Calculated properties

formula; space group; system; method; remark; result
Mn6 cluster adsorbed on clean TiC(100); -; lowest-energy structure found, unreacted with the surface; PBEsol; the same calculation in r2SCAN+rVV10 missed its lab check; "binding energy per atom against isolated adatoms (positive if bound) 1.09 eV; energy to detach one atom as an isolated adatom 1.33 eV; binding energy per atom against free atoms (positive if bound) 3.56 eV; energy to split into adsorbed clusters of 4 and 2 atoms 1.40 eV; energy to split into adsorbed clusters of 3 and 3 atoms 2.23 eV"
HfC (hafnium carbide); Fm-3m; tensile axis ∥ [100], all other σij = 0; r2SCAN; past the first instability in r2SCAN; true tensile stress (at 25% tensile strain) 33.5 GPa
AlN with an amorphous structure; -; reaction Al-N + H2S → Al-SH + H-N of one molecule with one Al-N bond, at one 1.81 Å bond picked for a low transition state and for a low product, with the attacked Al bonded to 4 N, and the leaving N to 4 Al at angles of 86°, 109° and 126° to the bond; transition-state theory on r²SCAN+rVV10; "not checked against measurements; a learned potential made the glass; other bonds change too; the search is unsure in glasses with a metal; the attacked bond doesn't fully break; no tunnelling or back reaction"; "log10 of the rate constant in s⁻¹ (once the molecule is beside the bond, 400 °C) 9.2; log10 of the rate per bond in s⁻¹ (in equilibrium with the gas at 1 bar, 400 °C) -10.4; log10 of the rate constant in s⁻¹ (once the molecule is beside the bond, 900 °C) 10.9; log10 of the rate per bond in s⁻¹ (in equilibrium with the gas at 1 bar, 900 °C) -4.1"
Sb at the Σ13 (431)[-111] symmetric tilt grain boundary in bcc Mo; -; solute coverage of one atom per 1.01 nm²; r2SCAN; only its sign was checked against measurements; "Rice-Wang change in the work of separation per solute atom (negative if embrittling) (solute left where the cleavage finds it) -1.94 eV; change in the work of separation per area (solute left where the cleavage finds it) -0.31 J/m²"
gaseous PHF; -; name: fluorohydridophosphorus; binary-encounter-Bethe (BEB) theory on G0W0 levels//ωB97X-D3(BJ); this method missed its lab check; peak total electron-impact ionization cross section 4.85 Å²
Zn (zinc); P63/mmc; cleavage along the (11-20) plane, interlayer spacing 1.30 Å at the cleavage plane; r2SCAN; -; "rigid separation energy (at a rigid opening of 0.15 Å) 0.078 J/m²; rigid separation energy (at a rigid opening of 0.3 Å) 0.259 J/m²; rigid separation energy (at a rigid opening of 0.45 Å) 0.490 J/m²; rigid separation energy (at a rigid opening of 0.56 Å) 0.672 J/m²; rigid separation energy (at a rigid opening of 0.6 Å) 0.739 J/m²; rigid separation energy (at a rigid opening of 0.8 Å) 1.060 J/m²"
Si22C22O33H66 model of organosilicate glass (SiCOH) with a methyl-to-silicon ratio of 1; -; reaction Si-O + H2S → Si-SH + H-O of one molecule with one Si-O bond, lowest obtained in a survey of bonds of the same type; rev-vdW-DF2 on r²SCAN+rVV10 geometries; "the same calculation in r2SCAN+rVV10 missed its lab check on reaction energies; the glass is a bond-switching model"; reaction energy (from the free gas and the empty glass, negative if favourable) 0.03 eV
hydroxylated monoclinic HfO2(-111), with 2.3 terminal OH and 2.3 bridging OH per nm²; -; reaction O-H* + SiBr4 → O-SiBr3* + HBr (first ligand exchange), periodic cell with a 1.31 nm² cross section; RPBE//r²SCAN+rVV10; "r2SCAN+rVV10 missed its lab check on barriers; a higher saddle may lie on the way; a lower path may exist"; "activation barrier (from the adsorbed state) 0.84 eV; transition-state energy (relative to the separated reactants) 1.59 eV; reverse barrier (from the adsorbed products) 0.39 eV; overall barrier (largest rise from any state to a later one, desorption included) 1.59 eV"
atomic N coadsorbed with acetylacetonate on Ir(111) (acac preadsorbed at 3.1 per nm²); -; 1.61 nm² cell, acac: acetylacetonate; rev-vdW-DF2; "this method missed its lab check on clean surfaces; the layer rearranges into a lower form than its reference; the search may have missed a lower arrangement of the layer; the clean surface's cell may differ in width"; change in adsorption energy from the clean surface (positive if weaker) 0.28 eV
clean In0.5Ga0.5As(110); -; "reaction Ga(CH3)3(g) → Ga(CH3)2* + CH3* (dissociative adsorption; Ga(CH3)2 goes to the As atom and CH3 to the Ga atom) at two bonded surface atoms (bare Ga and bare As), 1.46 nm² cell"; ωB97M-V//r²SCAN+rVV10; "not checked against measurements; one random arrangement of the alloy"; "adsorption energy before reaction (negative if bound) -1.00 eV; reaction energy (from the separated reactants to the product) -1.40 eV"
(110)-stacked superlattice of perovskite-structured SrTiO3 and SrHfO3; -; 1/3 periodicity in cation planes, mechanically free, P21 space group, pseudocubic axes chosen so that a ≤ b; LDA; "not checked against measurements; the cell is polar, so this may be a frozen ferroelectric's response; omits the quantum motion that keeps real SrTiO3 non-polar"; ionic polarization from formal charges 6.9 μC/cm²
polar orthorhombic (Pca21) HfO2 with Lu on 6.25% of the cation sites and compensating vacancies on 1.56% of the O sites; -; clamped to the polar phase's (001) plane at 0% biaxial strain, in its own lowest orientation, one quasi-random Hf30Lu2O63 cell; r²SCAN+rVV10; not checked against measurements; energy relative to the polar Pca21 film 0.0 meV per formula unit
clean Ru(0001); -; band of the up-and-down vibration of H bonded to three Ru (one mode per cell) at the reacting site after the step OMe* → H2C=O* + H* (earlier: OMe is adsorbed alone), lateral cell size 1.0 nm²; r²SCAN+rVV10; "such values missed their lab check in r2SCAN+rVV10; the product may have lower forms"; "harmonic wavenumber 1227 cm-1; harmonic wavenumber with D in place of H 872 cm-1"
amorphous-state GaF3; -; reaction Ga* + 3 F* + 3 H(Me2amd)(g) → Ga vacancy + Ga(Me2amd)3(g) + 3 HF(g) (Me2amd = N,N'-dimethylacetamidinate) at a top Ga atom (originally bonded to 5 F), lateral cell area of 1.39 nm²; ωB97M-V//r²SCAN+rVV10; "r2SCAN+rVV10 missed its lab check on which materials etch; one site of one small amorphous model"; overall reaction energy per atom removed 3.09 eV
amorphous In-Ga-Zn oxide (In:Ga:Zn = 4:1:1); -; "Zn atom (bonded to 3 O; to 4 O without the defect; 2.49 Å from the defect) at an O vacancy (charge 0; the missing O was bonded to 3 In and 1 Zn; nearest metals In at 1.9 Å, In at 2.2 Å, Zn at 2.5 Å, In at 2.6 Å and Ga at 3.2 Å)"; LAK on r²SCAN geometries; "such values missed their lab check; a learned potential made the glass"; quadrupole coupling C_Q of ⁶⁷Zn 54.6 MHz
C (carbon); Fd-3m; substitutional nickel atom (NiC), charge -2, spin 1, about C3v symmetry, nucleus: C with 4 C at 1.53 to 1.55 Å, 3.92 Å from the atom with the most spin, mean of 6 alike; HSE06; -; "isotropic ¹³C hyperfine coupling a 12.0 MHz; axial ¹³C hyperfine coupling b (A∥ = a + 2b) 1.18 MHz; net spin on the atom (in its Voronoi cell) 0.018 electrons; net s spin on the atom (in its PAW sphere) 0.003 electrons; net p spin on the atom (in its PAW sphere) 0.010 electrons"